Computed values

1. low-density a-InGaZnO4 model with ρ = 4.75 g·cm⁻³, Zn atom (bonded to 3 O and 1 H; to 3 O without the defect; 1.83 Å from the defect) at interstitial H (charge -1; as H on metal; nearest metals Ga at 1.7 Å, Zn at 1.8 Å, Ga at 3.1 Å, In at 3.4 Å and In at 3.5 Å): DFT (r2SCAN) (remark: such values missed their lab check; a learned potential made the glass; usually not the lowest form at this charge; the sign means little, as η is near 1) quadrupole coupling C_Q of ⁶⁷Zn 49.2 MHz, field-gradient asymmetry η 0.90